Computed values

Within hybrid DFT (HSE06), Pd8CuCo [Cmmm] (under 6 GPa pressure) is found to have a density of states within about 0.2 eV of the Fermi level of 0.501 states/eV per atom, a spin polarisation near the Fermi level of -61.99 % and a largest spin moment on one atom of 2.530 μB.

Mn2Zn2S3Te [Pm] was studied in HSEsol, where its volume equals 21.4 Å³ per atom.

Within MACE-MPA-0 (machine-learned potential), AuRhO2 [P63/mmc] is found to have a lowest optical phonon at the zone centre (negative if imaginary) of 52.54 cm⁻¹.

Within r²SCAN+D3(BJ), GaInSSe [R3m] (-1% biaxial strain parallel to (0001)) is found to have a strain normal to the (0001) plane of 0.542 %.

Zr2CAs [P63/mmc] was studied in hybrid DFT (HSE06), where its formation energy equals -1.16 eV per atom.

AgCu8 [I4/mmm] was studied in DFT (LDA), where its density of states within about 0.2 eV of the Fermi level equals 0.299 states/eV per atom.

A15 AuNb3 was studied in hybrid DFT (HSE06) (remark: doubtful: it includes the strain energy of another functional's geometry), where its formation energy equals -0.11 eV per atom.

HgIn2Se2 [R-3m] was studied in hybrid DFT (HSE06), where its formation energy equals -0.49 eV per atom.

Within r²SCAN+D3(BJ), 1T-TaS2 is found to have a computed band gap of 0.00 eV.

MgIrGa [I4mm] was studied in PBEsol+SOC, where its computed band gap equals 0.00 eV.

RhNaRb2I6 [P-3m1] was studied in PET-MAD-S 1.6 (machine-learned potential), where its formation energy equals -1.24 eV per atom.

Al3InP2AsSb [P1] was studied in DFT (PBEsol), where its Vickers hardness (empirical estimate) equals 5.402 GPa, its longitudinal speed of sound in a polycrystal equals 5.463 km/s, its transverse speed of sound in a polycrystal equals 3.024 km/s and its elastic Debye temperature equals 347.2 K.